DFT results

Formula, Symmetry, Case, Method, Remark, Result
Pm2Br5 (promethium bromide), P21/m, -, r2SCAN+rVV10 shifted to the HSE06 gap, 4f levels left out, theoretical absorption edge offset above E_g 0.18 eV; direct absorption onset at α = 10 μm⁻¹ 1.89 eV; α at 589 nm (direct transitions only) 14 per μm; ideal solar cell efficiency for a 0.5 μm thick absorber with direct absorption only 23.7 %
BiMn2SnO6 (bismuth manganese tin oxide), P1, -, r2SCAN+U, -, Sn 5s orbital occupancy per atom 0.7; DOS-weighted average of E − E_VBM over occupied Sn 5s states -7.14 eV; Sn 5p orbital occupancy per atom 0.9; DOS-weighted average of E − E_VBM over occupied Sn 5p states -4.80 eV; O 2p orbital occupancy per atom 5.1; DOS-weighted average of E − E_VBM over occupied O 2p states -3.43 eV
intermetallic ScIrAl, Pnma, recoil-free γ-ray resonance absorption by iridium-193, r2SCAN meta-GGA, -, isomer shift at Ir nuclei with respect to a metallic Ir absorber 1.83 mm/s
AgBO2, C2/m, -, r2SCAN meta-GGA, -, d_NN(B–O) 1.47 Å; d_NN(Ag–O) 2.16 Å
Y4SiSeS2, P2/m, -, r2SCAN meta-GGA, -, K_0 83 GPa
intermetallic Ta5FeRu4, P4/mmm, -, r2SCAN meta-GGA, -, shear elastic modulus 90.3 GPa; Young's modulus (Y) 242 GPa; Poisson's ratio 0.34; density 14.6 g cm⁻³; bulk modulus of elasticity 250 GPa; Ranganathan–Ostoja-Starzewski anisotropy index 0.14
PtY6P2S3, C2/m, -, r2SCAN meta-GGA, -, reflectance dip wavelength 540 nm; dip reflectivity R_dip 20 %
intermetallic Pd3AuZn4, P4/mmm, -, r2SCAN meta-GGA, -, shear elastic modulus 40.6 GPa; Young's modulus (Y) 112 GPa; Poisson's ratio 0.38; density 11.2 g cm⁻³; bulk modulus of elasticity 152 GPa; Ranganathan–Ostoja-Starzewski anisotropy index 2.6
Ba3Bi2P4O16, C2/c, -, r2SCAN meta-GGA, -, K_0 60 GPa
LiPdAl2, Fm-3m, -, r2SCAN meta-GGA, -, reflectance dip wavelength 600 nm; dip reflectivity R_dip 16 %
Ca2RuPtN (calcium ruthenium platinum nitride), P4/mmm, -, r2SCAN meta-GGA, -, product of resistivity and electron mean free path along the least favourable axis 12.6 ×10⁻¹⁶ Ω m²
MoTa2SeS5, Cm, -, r2SCAN+rVV10, -, K_0 53 GPa
Ca4ZnGa3, Pmm2, -, r2SCAN meta-GGA, -, plasma frequency ω_p 3.60 eV; r.m.s. Fermi speed 5.08 ×10⁵ m/s; electrical resistivity times electron MFP 21.2 ×10⁻¹⁶ Ω m²; plasma frequency along the direction where it is lowest 1.62 eV; maximum plasma energy ħω_p 5.32 eV; resistivity scaling figure of merit ρλ for the best axis 11.3 ×10⁻¹⁶ Ω m²
NaRa2IrO6 (sodium radium iridium oxide), Fm-3m, -, r2SCAN meta-GGA, -, E_f -1.94 eV atom⁻¹
PaCs2I5Cl, I4mm, -, r2SCAN+rVV10, -, DOS-weighted average of E − E_VBM over occupied I 5p states -2.75 eV; Cl 3p orbital occupancy per atom 5.4; DOS-weighted average of E − E_VBM over occupied Cl 3p states -4.11 eV
ordered Sr0.5Ca0.5AuZn, P-3m1, -, r2SCAN meta-GGA, -, mean atoms-in-molecules (AIM) charge on Sr 1.42 e; mean atoms-in-molecules (AIM) charge on Ca 1.42 e; mean atoms-in-molecules (AIM) charge on Au -1.35 e; mean atoms-in-molecules (AIM) charge on Zn -0.07 e
Mg2SiTe4, I-42m, -, r2SCAN+rVV10 shifted to the HSE06 gap, -, refractive index extrapolated to infinite wavelength 2.46; high-frequency dielectric constant ε_∞ 6.07; refractive index at 589 nm 2.67; long-wavelength Δn 0.073; Δn(589 nm) 0.069; direct absorption onset at α = 1 μm⁻¹ 2.84 eV
Sc2C, R-3m, -, r2SCAN meta-GGA, -, E_f -0.58 eV atom⁻¹
CrGeO4, Cmmm, -, r2SCAN+U, -, saturation magnetisation μ_0M_s 0.41 T; spin polarization ratio at the Fermi level 100 %
Sr3AlSb3, Pnma, -, r2SCAN+rVV10, -, energy separation between the two highest valence bands 0.03 eV
AgV2F12, P-1, -, r2SCAN+rVV10, -, stiffness coefficient c45 -4.4 GPa; stiffness coefficient c46 -0.2 GPa; stiffness coefficient c56 -2.4 GPa
KSr2BiF8 (potassium strontium bismuth fluoride), I4/mmm, -, r2SCAN meta-GGA, -, zz component of the F electric-field-gradient tensor in its principal axis system 3.95 ×10²¹ V/m²; quadrupole asymmetry parameter for fluorine 0.38
intermetallic Zr2IrGa, P21/m, -, r2SCAN meta-GGA, -, d_NN(Ir–Ga) 2.71 Å; d_NN(Zr–Ir) 2.75 Å
Mn2ZrNbO8 (manganese zirconium niobium oxide), Cmmm, -, r2SCAN+U, -, K_0 197 GPa